DFT results

1. IrOS [Cmmm, no. 65]: vdW-DF-C09 heat of formation -0.71 eV per atom
2. Re2Mo2SSe7 [P3m1, no. 156]: LDA heat of formation -0.42 eV per atom